First-principles data

When one He atom on free-standing graphene with a trivacancy is calculated with RPBE-D3(0) on r2SCAN+rVV10 geometries (remark: r2SCAN+rVV10 missed its lab check on the few such cases measured), the adsorption energy (in its physisorption well, negative if bound) is -0.027 eV.

When the S adatom on the Si-terminated NiSi$_{2}$(111) surface (2.0 × 10¹⁴ S atoms/cm², lowest-energy position) is calculated with BEEF-vdW on rescaled rev-vdW-DF2 geometries (remark: the same calculation in rev-vdW-DF2 missed its lab check on pure metals), the adsorption energy (S taken from gaseous H2S minus H2, negative if exothermic) is -0.87 eV.

When F(ads) on the (Ni,Si)-terminated (010) face of NiSi (in the b < a < c setting, F surface density 1.7 atoms/nm², global-minimum site) is calculated with BEEF-vdW on rescaled rev-vdW-DF2 geometries (remark: the same calculation in rev-vdW-DF2 missed its lab check on pure metals), the adsorption energy (F taken from gaseous HF minus ½ H2, negative if exothermic) is -1.58 eV.

When the reaction P2(g) → P2* (adsorption of a growth species) on clean (110) surface of GaAs (1.35 nm² surface cell) is calculated with ωB97M-V//r2SCAN+rVV10 (remark: not checked against measurements), the adsorption energy (negative if bound) is -0.62 eV.

We ran RPBE-D3(0) on r2SCAN+rVV10 geometries on one CO$_{2}$ molecule on free-standing monolayer hexagonal BN with a 13-atom nanopore (the three rings meeting at one B) whose 9 rim atoms each bear a single H (remark: r2SCAN+rVV10 missed its lab check on the few such cases measured) and found that its adsorption energy (in its physisorption well, negative if bound) is -0.261 eV.

When the reaction As2(g) → As2* (adsorption of a growth species) on clean InSb(110) (1.80 nm² cell) is calculated with HSE06-D3(BJ)//r2SCAN+rVV10 (remark: not checked against measurements; includes a rearrangement of the surface), the adsorption energy (negative if bound) is -1.75 eV.

We ran HSE06-D3(BJ)//r2SCAN+rVV10 on the reaction AlCH3(g) → AlCH3* (adsorption of a growth species) on clean InN(000$\bar{1}$) 2x2, In adatom model (1.30 nm² surface cell) (remark: not checked against measurements; a bond of the slab itself opens) and found that its adsorption energy (negative if bound) is -6.18 eV.

We ran HSE06-D3(BJ) on r2SCAN+rVV10 geometries on one HCl molecule on free-standing monolayer 1H-MoS2 with a vacancy of one Mo and all its six S neighbours (remark: r2SCAN+rVV10 missed its lab check on the few such cases measured; the molecule can also react with the sheet) and found that its adsorption energy (in its physisorption well, negative if bound) is -0.317 eV.